Computed values

According to r2SCAN meta-GGA, Sc5Zr3 (Cmmm) has a real relative permittivity (n² − k²) at 633 nm of -3.9 and an ε2 at 633 nm of 16. According to r2SCAN meta-GGA, AcEuPd4 (F-43m) has a Eu 5d orbital occupancy per atom of 1.6, a centre of gravity of the occupied Eu 5d states with respect to the Fermi energy of -2.89 eV, a Eu 4f orbital occupancy per atom of 6.9, a centre of gravity of the occupied Eu 4f states with respect to the Fermi energy of -0.34 eV, an Ac 6d orbital occupancy per atom of 2.1 and a centre of gravity of the occupied Ac 6d states with respect to the Fermi energy of -2.80 eV. According to r²SCAN+rVV10, BiK3Sc2Se6 (C2/m) has an electron effective mass at 12° from [101] of 1.2 m_0, an effective electron mass in the b direction of 2.0 m_0 and an electron effective mass at 18° from [10−1] of 2.1 m_0. At the r2SCAN meta-GGA level, PdPt9Sb2 (P4/mmm) shows a 11 component of the elastic stiffness tensor in Voigt notation of 268 GPa, a 12 component of the elastic stiffness tensor in Voigt notation of 201 GPa, a 13 component of the elastic stiffness tensor in Voigt notation of 184 GPa, a 33 component of the elastic stiffness tensor in Voigt notation of 236 GPa, a 44 component of the elastic stiffness tensor in Voigt notation of 56.0 GPa and a 66 component of the elastic stiffness tensor in Voigt notation of 69.0 GPa. At the r²SCAN+rVV10 level, BaBiSn2 (Cmcm) shows a Fermi-level DOS including spin-orbit effects of 0.35 per eV per atom. According to r²SCAN+rVV10, Rb2ReBr5F (I4mm) has an electron band mass of 9.60 m_0. According to r2SCAN meta-GGA, AgAl2Ca (R-3m) has a Ca 3d projected DOS at the Fermi level (states/eV per Ca atom) of 0.39, an Ag 4d projected DOS at the Fermi level (states/eV per Ag atom) of 0.067 and an Al 3p projected DOS at the Fermi level (states/eV per Al atom) of 0.33. At the r²SCAN+rVV10 level, AsGeTe2Y4 (P2/m) shows a hyperbolic spectral bandwidth Δ(ħω) of 0.03 eV and an interband ε2 averaged over 800–2500 nm of 1.7. According to r2SCAN meta-GGA, OSr (P63/mmc) has a bulk modulus divided by modulus of rigidity of 1.85, a longitudinal sound velocity of 5.53 km s⁻¹, a transverse elastic wave velocity vt of 3.10 km s⁻¹, a vm of 3.45 km s⁻¹, a Debye characteristic temperature of 400 K and a theoretical minimum κL of 0.99 W/(m K). In experiments on OSr (phase not stated), the longitudinal speed of sound is 5.846 km/s (160 K, Hill average of single-crystal elastic constants) and the transverse speed of sound is 3.548 km/s (160 K, Hill average of single-crystal elastic constants). In experiments on OSr (rock salt, Fm-3m), the Debye temperature is 438.1 K (298 K, from elastic constants, Hill average of single-crystal elastic constants, ultrasonic pulse). At the r2SCAN meta-GGA level, LaIrAl4 (Pmma) shows a La 5d projected DOS at the Fermi level (states/eV per La atom) of 0.40, a La 4f projected DOS at the Fermi level (states/eV per La atom) of 0.049, an Ir 5d projected DOS at the Fermi level (states/eV per Ir atom) of 0.084 and an Al 3p projected DOS at the Fermi level (states/eV per Al atom) of 0.078. At the r²SCAN shifted to the HSE06 gap with spin–orbit coupling level, CCl2N2PbSr (Cm) shows a n(589 nm) at 20° from c of 1.94, a real part of the refractive index for E ∥ b at 589 nm of 1.97 and a principal refractive index at 589 nm (12° from a) of 2.33. According to r2SCAN meta-GGA, Np2O2S (P-3m1) has a density-of-states mass of conduction electrons of 4.6 m_0, an effective conduction band density of states (300 K) of 2.5e+20 cm⁻³, a separation between the lowest conduction band and the next one of the same spin of 0.03 eV, a hole effective mass mh* of 8.1 m_0, a density-of-states mass md* for holes of 11 m_0 and a Nv at 300 K of 8.9e+20 cm⁻³. At the r2SCAN meta-GGA level, Ag3AuPt2 (P-3m1) shows a formation energy per atom of -0.1 eV atom⁻¹. According to r2SCAN meta-GGA, InRhZr2 (P4/mmm) has an atomic volume of 20 Å^3/atom. According to r2SCAN meta-GGA, CaP5 (P21/m) has a N(EF) of 0.28 per eV per atom. At the r2SCAN meta-GGA level, Ga5SnSr2 (Cmcm) shows a Ga 4s orbital occupancy per atom of 1.1, a centre of gravity of the occupied Ga 4s states with respect to the Fermi energy of -6.65 eV, a Ga 4p orbital occupancy per atom of 2.3, a centre of gravity of the occupied Ga 4p states with respect to the Fermi energy of -3.25 eV, a Sn 5s orbital occupancy per atom of 1.4 and a centre of gravity of the occupied Sn 5s states with respect to the Fermi energy of -7.69 eV. According to r²SCAN+rVV10 shifted to the HSE06 gap, EuIn2S2Se2 (Cccm) has a theoretical absorption onset relative to the band gap of 0.05 eV, a direct-transition absorption onset at α = 10 × 10⁴ cm⁻¹ of 2.02 eV, an absorption coefficient at 589 nm from direct transitions of 11 per μm and a photovoltaic efficiency limit of a 0.5 μm film from direct optical transitions of 26.2 %. At the r2SCAN meta-GGA level, S2Sc5Se5 (C2/m) shows an ε2 at 0.5 eV excluding the intraband (Drude) term of 7.1, an ε2 at 0.75 eV excluding the intraband (Drude) term of 6.5, an ε2 at 1 eV excluding the intraband (Drude) term of 5.1, an ε2 at 1.25 eV excluding the intraband (Drude) term of 2.6, an ε2 at 1.5 eV excluding the intraband (Drude) term of 1.3 and an ε2 at 2 eV excluding the intraband (Drude) term of 0.79. According to r2SCAN meta-GGA, Ni5RuPt4 (P4/mmm) has a reflectance at 450 nm of 68 %, a reflectance at 550 nm of 72 %, a reflectance at 633 nm of 75 % and a reflectance at 650 nm of 75 %. At the r2SCAN meta-GGA level, HfZrSi (Ima2) shows a minimum Si–Si interatomic distance of 2.62 Å, a nearest-neighbour bond length d(Hf–Si) of 2.81 Å and a nearest-neighbour bond length d(Zr–Si) of 2.81 Å. At the r2SCAN meta-GGA level, Au4ScYZn2 (R-3m) shows an average atomic basin volume of yttrium from Bader analysis of 14.5 Å³, an average atomic basin volume of scandium from Bader analysis of 10.3 Å³, an average atomic basin volume of gold from Bader analysis of 24.1 Å³ and an average atomic basin volume of zinc from Bader analysis of 13.9 Å³. According to r2SCAN meta-GGA, Ag3AlGaZn (P21/m) has a real relative permittivity (n² − k²) at 633 nm of -26 and an ε2 at 633 nm of 19. According to r2SCAN meta-GGA, AgNi2Se4V (P-42m) has a Vzz(V) of 2.94 ×10²¹ V/m², a V-site field-gradient asymmetry parameter of 0.00, a V NQCC (absolute value) of 3.70 MHz, a V NQR frequency ν_NQR (highest line) of 0.793 MHz, a Vzz(Se) of -9.34 ×10²¹ V/m² and a Se-site field-gradient asymmetry parameter of 0.74. At the r²SCAN+rVV10 level, Ge3SbSe6 (P21/m) shows a Se 4p orbital occupancy per atom of 4.3 and a centre of gravity of the occupied Se 4p states with respect to the Fermi energy of -3.05 eV.